Simulation summary

| formula | symmetry | case | theory | remark | calculated electronic gap between occupied and empty levels [eV] |
|---|---|---|---|---|---|
| In2Ga2AlAs5 | R3m | neutral Al-on-As antisite (next to 1 Al and 3 In), 40-atom cell | HSE06 hybrid DFT | - | 0.000 |
| LiNaAg2O2 (lithium sodium silver oxide) | C2/c | Co at the Li position (Co_Li), 1 out of 4 | DFT (PBE) | doubtful: the moment doesn't fit the electron count, so bands are partly filled on this k-mesh | 0.000 |
| Ga4PN3 | P-43m | - | rev-vdW-DF2 | - | 0.000 |
| In4P3Sb | P-43m | - | DFT (PBEsol) | - | 0.000 |